Simulation summary

Within r2SCAN, Co₄FeGe₂Mn (Amm2) is found to have a ΔEf of -0.2 eV per atom. Within r2SCAN, EuFe₂P₂ (I4/mmm) is found to have a D_calc of 6.53 g/cm3, a formation energy with respect to competing phases of -72 meV per atom, a cohesive energy (E_coh) of 4.48 eV per atom and a total DOS at the Fermi energy of 0.25 per eV per atom. Within r2SCAN, Si: silicon with 2 Si added, in charge state +2, structure 4d6a33 is found to have a ΔE vs. initial structure of -0.86 eV. BaSrCu4O4 (I-4m2) was studied in r2SCAN, where its ΔEf equals -1.5 eV per atom. Interstitial H in CaDy4Pd2Bi (I4/mcm) was studied in r2SCAN (remark: 4f moments left out), where its binding energy Eb of one inserted H atom equals 1.10 eV, its volume change on inserting one H atom equals 0.9 Å³ and its H-induced change in net cell magnetic moment (one atom added) equals 0.00 μ_B. Within r2SCAN, the (20-23) face of AcGePd (P6₃/mmc) is found to have a surface energy per unit area of 1.1 J/m². Within r2SCAN+rVV10, cubic Cl₃KMg is found to have a magnetization M of 0.0 Bohr magnetons per atom. Within VASP (mBJ), a 10 µm zinc-blende SiC layer doped at 1×10¹⁶ cm⁻³ is found to have an electrical breakdown voltage of 619 V, an E_crit of 1.47 MV/cm and an electric field for an electron ionisation coefficient of 10⁴ cm⁻¹ of 1.52 MV/cm. Within VASP (PBEsol with hybrid band edges), WS₂ grown at 1025 °C with anion share 0.65, incorporating 25% MoS₂ and 10^20.6 niobium atoms per cm³ is found to have a log10 p (cm^-3) of 20.60, a log10 of the solubility limit in cm⁻³ of 20.42 and a supersaturation Δμ of 0.179 eV. The (001) face of GeVZr (I4/mmm) was studied in PET-MAD, where its MLIP transition-state energy for H₂ dissociation on MLIP-relaxed structures equals 0.46 eV, its adsorption energy of intact H₂ from a machine-learned potential, with geometries optimized by the same potential equals -0.16 eV and its machine-learned force field (MLFF) energy of side-by-side H₂ dissociation products at MLFF-optimized geometries equals -0.23 eV. threefold vacancy beside Ti in HfO2 at Δμ(O) = −1.7 eV was studied in VASP (HSE06 single points, Freysoldt) (remark: Fermi level 2 eV below the conduction edge), where its ΔEf equals 4.21 eV. RbBa3(N3)Te3 (P21/m) was studied in HSE06, where its theoretical smallest direct band-gap energy Eg,dir equals 2.42 eV. Al₂EuGa₂ (I4/mmm) was studied in r2SCAN, where its theoretical VBM–CBM gap equals 0.0 eV. Rb3BiZrO6 (C2) was studied in r2SCAN+rVV10, where its D_calc equals 5.37 g/cm3, its formation energy with respect to competing phases equals 98 meV per atom and its cohesive energy (E_coh) equals 4.56 eV per atom. MoS₂:Nb (N_Nb = 10^19 cm⁻³, T_growth = 1100 °C, anion share = 0.1) was studied in VASP (PBEsol), where its log10 p (cm^-3) equals 18.46, its log10 of the solubility limit in cm⁻³ equals 20.51 and its supersaturation Δμ equals -0.783 eV. Os2ZrAl (Fm-3m) was studied in r2SCAN, where its ΔEf equals -0.5 eV per atom. Na2Be2O3 (P21/c) was studied in r2SCAN, where its ΔEf equals -2.3 eV per atom. Ba₂NbO₆Y (Fm-3m) was studied in r2SCAN, where its D_calc equals 6.06 g/cm3, its formation energy with respect to competing phases equals -68 meV per atom and its cohesive energy (E_coh) equals 6.56 eV per atom. Experiment gives it a density of 6.11 g/cm³. Within r2SCAN, HSi₁₆W₈ (Pmm2) (non-spin-polarized) is found to have a V/N of 13 Å3/atom. CsHf₃N₅Zr (P6₃mc) was studied in r2SCAN+rVV10, where its magnetization M equals 0.0 Bohr magnetons per atom. Within r2SCAN, B₄Ir₄Sm (P4₂/n) (remark: 4f moments left out) is found to have a magnetization M of 0.0 Bohr magnetons per atom. Within PBE, As₅CsLa₂Pa₂ (R-3m) is found to have a D_calc of 6.91 g/cm3, a formation energy with respect to competing phases of 10 meV per atom, a cohesive energy (E_coh) of 4.93 eV per atom and a total DOS at the Fermi energy of 0.96 per eV per atom. Within r2SCAN+rVV10, RaSrSbH (P4/nmm) is found to have a magnetization M of 0.0 Bohr magnetons per atom. C on N's site in Ca3PN (Pnma) was studied in r2SCAN+rVV10, where its emission linewidth at RT equals 0.36 eV and its Huang–Rhys parameter S of the defect center equals 9.9.